First-principles data

ordered Hf0.5Zr0.5O2 (Pc, #7), scandium replacing hafnium next to titanium replacing hafnium, polar orthorhombic phase, Hf and Zr in alternate (001) planes, charge 0, spin 1/2, about C1 symmetry, nucleus: Zr with 7 O at 2.03 to 2.26 Å, 3.16 Å from the atom with the most spin by r²SCAN on HSE06 geometries (remark: a lower, rearranged state exists) → spin density integrated over the atom's Voronoi cell -0.004 electrons
molybdenum monocarbide (P-6m2, #187), iron diffusion via vacancies, substitutional on the C site, paired with V_C by DFT (r2SCAN) → net Bader charge of the Fe atom in the transition state -0.42 e, local magnetic moment on Fe in the transition state 0.99 μB, relaxation volume ΔV_rel at the transition state 9.7 Å3, shortest Fe-C interatomic distance at the saddle point 2.09 angstrom, shortest Fe-Mo interatomic distance at the saddle point 2.22 angstrom
4-atom gold cluster supported on clean CoSi2(111) with Si-Co-Si trilayer termination, energetically best mounded or standing shape by r²SCAN+rVV10 → shortest Au-Au distance in the cluster 2.67 angstrom, distance to the nearest surface Co atom 2.49 angstrom, Bader net charge on the supported cluster (positive = electron-deficient) -0.98 e, Hirshfeld-partitioned net spin moment on the supported cluster 0.0 μB, E_adh (vs. isolated cluster at its as-adsorbed geometry, positive if bound) 9.34 eV
monoclinic Hf0.5Zr0.5O2, space group P21/c, doped with holmium (12.5% of cation sites) and containing 3.12% compensating oxygen vacancies, fully relaxed Hf14Zr14Ho4O62 supercell, one special quasi-random structure by DFT (LDA) → mean strain-clamped static permittivity, electronic plus ionic 18.0, smallest principal component of the clamped static dielectric tensor 15.6, intermediate principal component of the static permittivity tensor (clamped) 18.4, largest eigenvalue of the static dielectric tensor at fixed strain 20.2
non-crystalline In-Zn oxide of metal composition In:Zn = 1:3, In atom (bonded to 5 O at 2.06 to 2.30 Å), quenched, defect-free, sample ID 5 by DFT (r2SCAN) (remark: such values missed their lab check, which had only other elements; a learned potential made the glass) → C_Q (e²qQ/h) of ¹¹⁵In -257 MHz, electric field gradient asymmetry parameter 0.72
non-crystalline In-Zn oxide of metal composition In:Zn = 1:2, O atom (bonded to 1 In and 3 Zn; 3.21 Å from the defect) at an O vacancy with one H 2.9 Å away (charge -1; as H on metal; the missing O was bonded to 1 In and 3 Zn; the metals nearest to the vacant site are Zn at 1.5 Å, Zn at 1.6 Å, Zn at 1.9 Å, In at 2.7 Å and In at 2.9 Å) by HSE06 on r²SCAN geometries (remark: such values missed their lab check; a learned potential made the glass; metals trap two of the electrons, and in HSE06 such forms are almost never as stable as charge +1) → ¹⁷O quadrupolar coupling constant C_Q 2.63 MHz
a single Sb adatom at a close-packed step of fcc Co(100) by transition-state theory on r²SCAN+rVV10 with RPBE's prefactor (remark: this method missed its lab check on barriers; the prefactor is assumed, and may be tenfold off) → per-path rate constant for interlayer exchange down the step at 25 °C 0.083 s⁻¹, per-path rate constant for interlayer exchange down the step at 100 °C 41 s⁻¹, per-path rate constant for interlayer exchange down the step at 250 °C 49000 s⁻¹, per-path rate constant for interlayer exchange down the step at 400 °C 2.5e+06 s⁻¹
aqueous [VO(C6H4O2)(OH)2(H2O)]⁻ ion, distorted octahedral, singlet, ligand bound by 2 phenolic O; ligand, in any protonation state: catecholate by B3LYP-D4/C-PCM with no outer waters → O–H bond length for the most positively charged H 0.970 angstrom, vibrational ZPE 369.2 kJ/mol, ligancy of V 6
otherwise H-passivated Si(001)-2×1 surface with non-rebonded SB steps, reaction SiCl3* + H* → SiCl2* + HCl(g) (elimination from an adsorbed fragment; the group's Cl leaves with the other site's H) at two neighbouring atoms of a step's edge (Si-SiCl3 and Si-H), cell cross-section 4.73 nm² parallel to the surface by rev-vdW-DF2//r²SCAN+rVV10 (remark: not checked against measurements; a lower path may exist; the path's product lies well above the lowest) → reverse activation energy from the adsorbed products 0.47 eV
second intermediate in the aqueous cleavage of the Si-N bond of Si(OH)3-NHSi(CH3)3 (a cluster model of SiCN) by water (helped by H3PO4), 3 further explicit waters, etchant at 1 mol/L, associative path; at this point: adduct by B3LYP-D4/C-PCM → distance between the central Si and the leaving N 1.981 angstrom
corundum (aluminum(III) oxide), zinc replacing aluminum next to the copper interstitial, charge +1, spin 1/2, about C1 symmetry, nucleus: Al with 6 O at 1.83 to 1.97 Å and 1 Cu at 2.28 Å, 2.28 Å from the atom with the most spin by PBEsol on HSE06 geometries (remark: the isotropic part lacks core polarization) → isotropic hyperfine parameter a for ²⁷Al -5.06 MHz, ²⁷Al dipolar hyperfine coupling b (A∥ = a_iso + 2b) 0.77 MHz
dissociation of adsorbed N2H4 into adsorbed NH2NH and H on N(CH3)2-precovered Mo(110) (4.5 N(CH3)2 per nm²), 1.12 nm² of surface per periodic cell by r²SCAN+rVV10//rev-vdW-DF2 (remark: not checked against measurements; the layer rearranges into a higher form than its reference, and a lower one may exist) → ΔE_rxn (species adsorbed separately) -1.38 eV
surface reaction CF3CO_ads → CF2CO_ads + F_ads on single-crystal Rh(100) by RPBE//rev-vdW-DF2 → Ea from the adsorbed reactant 1.28 eV
monoclinic HfO2 (P21/c), S on O's site next to interstitial Cu, charge -1, on the O site with 3 Hf at 2.04 to 2.14 Å by DFT (r2SCAN) (remark: such values missed their lab check) → initial-state O 1s core-level shift (CLS, binding-energy scale) from pristine bulk for one atom in the shell 3.2 Å from the defect center, higher in value of the shell's 2 site classes -0.25 eV, O 1s XPS binding energy shift from the pristine host (initial-state approximation, one atom 3.3 Å away from the defect center) -0.24 eV, O 1s XPS binding energy shift from the pristine host (initial-state approximation, one atom 3.6 Å away from the defect center) -0.09 eV, O 1s XPS binding energy shift from the pristine host (initial-state approximation, one atom 5.2 Å away from the defect center) -0.33 eV
amorphous Ga-Zn oxide (Ga:Zn = 1:5), O atom (bonded to 4 Zn; 3.72 Å from the defect) at an O vacancy holding two H (charge 0; as two H on metals; the missing O was bonded to 4 Zn; nearest metals Zn at 2.0 Å, Zn at 2.1 Å, Zn at 2.4 Å, Zn at 2.8 Å and Zn at 2.9 Å) by DFT (r2SCAN) (remark: such values missed their lab check; a learned potential made the glass; includes a lasting rearrangement of the glass) → ¹⁷O quadrupolar coupling constant C_Q -2.36 MHz, electric field gradient asymmetry parameter 0.16
transition state for diffusion of F into the Si-terminated hexagonal MoSi2(10-11) surface, adsorbed F at 9.8 nm⁻² (7/cell), least-bound atom only, rest left on the surface, connecting its best site in the top 2.15 Å with its best site 2.15–4.3 Å into the slab by rev-vdW-DF2 → vibrational wavenumber of F in the frozen host (lower of two modes normal to the path) 289 cm^-1, wavenumber ν̃ of the higher of two localised F modes across the path in a static lattice 381 cm^-1